First-principles data

DFT-r2SCAN gives rhombohedral Ba<sub>4</sub>N<sub>2</sub>HBr (space group #166) (+1.5% isotropic strain within the (0001) plane) a lowest zone-center optical phonon frequency (negative if imaginary) of 24.89 cm^-1, an average high-frequency dielectric constant of 5.386 and a static refractive index n(0) averaged over directions of 2.321.

DFT-r2SCAN gives CrCu5 (space group P4/mmm) (on the lattice of CrNi5) a lowest zone-center optical phonon frequency (negative if imaginary) of 113.5 cm^-1.

DFT-PBEsol gives orthorhombic Al<sub>3</sub>P<sub>2</sub>As (space group #44) a lowest zone-center optical phonon frequency (negative if imaginary) of 105.9 cm^-1, an average high-frequency dielectric constant of 8.720, a directionally averaged lattice thermal conductivity κ<sub>L</sub> at 300 K of 40.97 W/mK, an orientation-averaged phonon thermal conductivity at 300 K for isotopically pure material of 40.97 W/mK and a static refractive index n(0) averaged over directions of 2.953.

DFT-HSE06 gives tetragonal AgSb<sub>2</sub>Sn (space group #99) a lowest zone-center optical phonon frequency (negative if imaginary) of 22.42 cm^-1.

DFT-r2SCAN gives rhombohedral ordered Hg<sub>0.2</sub>Zn<sub>0.8</sub>S<sub>0.6</sub>Se<sub>0.4</sub> (space group #160) a lowest zone-center optical phonon frequency (negative if imaginary) of 22.40 cm^-1.

BEEF-vdW predicts that L12 ScRh<sub>3</sub> has a lowest zone-center optical phonon frequency (negative if imaginary) of 150.4 cm^-1.

DFT-PBEsol gives tetragonal ordered Ga<sub>0.8</sub>Al<sub>0.2</sub>Sb (space group #82) a lowest zone-center optical phonon frequency (negative if imaginary) of 66.02 cm^-1.

MACE-MPA-0+D3(BJ) (machine-learned potential) predicts that tetragonal Ca<sub>3</sub>ZnN<sub>2</sub>O (space group #123) has a lowest zone-center optical phonon frequency (negative if imaginary) of 116.2 cm^-1.